Q: What does r2SCAN meta-GGA give for the (101) surface of TlBF4 [Pnma] (ending in Tl over 2 F, from the bulk band edges)?
A: The E_vac − E_CBM is 1.41 eV.

Task: estimate the r2SCAN+U result for the (100) face of NiMnO2F2 [P2/c, no. 13] (outermost layer half a plane of F, subsurface half a plane of Ni, half a plane of F and O).
Answer: site-projected magnetic moment of the outermost Ni atoms 1.69 Bohr magnetons and site-projected magnetic moment of the outermost Mn atoms 2.46 Bohr magnetons

Q: What does r2SCAN+rVV10 give for the (011) surface of K2PdSe2 [Immm] (ending in K over Se)?
A: The mean in-plane tensile surface stress is 0.4 N/m.

Task: estimate the r2SCAN with HSE06 band edges result for tin replacing zinc in indium gallium zinc oxide [R3m, no. 160] (remark: further charges may be stable).
Answer: E(+2/+1) - E_VBM 2.90 eV, E_CBM - E(+2/+1) 0.11 eV and E_CBM - E(+1/0) 0.03 eV

Q: What does r2SCAN with HSE06 band edges give for interstitial gallium in 3R-copper gallium oxide (remark: further charges may be stable)?
A: The E_ZPL (electron capture, initial charge +2) is 1.66 eV, the E_rel (e⁻ capture at q = +2) is 0.32 eV, the PL band maximum ħω_max for radiative capture of a CBM electron in charge state +2 is 1.34 eV and the emission FWHM at room temperature for electron capture in charge state +2 is 0.34 eV.

Q: What does HSE06 hybrid DFT give for nitrogen replacing oxygen in YAB (YAB) [R32, no. 155] (Wyckoff 9e, x = 0.41, y = 0, z = 0.5) (remark: further charges may be stable)?
A: The E(0/-1) - E_VBM is 2.73 eV and the E_CBM - E(0/-1) is 4.64 eV.

Task: estimate the HSE06 hybrid DFT result for F on O's site in Au2O3 [Fdd2] (site 8a at 0 0 0.06).
Answer: E(+1/0) - E_VBM 1.52 eV, E_CBM - E(+1/0) 1.00 eV, E(0/-1) - E_VBM 2.00 eV and E_CBM - E(0/-1) 0.51 eV

Q: What does r2SCAN with HSE06 band edges give for interstitial oxygen in (H3O)LiSO4 [Pna2_1, no. 33]?
A: The E(+2/+1) - E_VBM is 0.26 eV, the E_CBM - E(+2/+1) is 7.43 eV, the E(+1/0) - E_VBM is 1.95 eV, the E_CBM - E(+1/0) is 5.74 eV, the E(0/-1) - E_VBM is 2.19 eV and the E_CBM - E(0/-1) is 5.50 eV.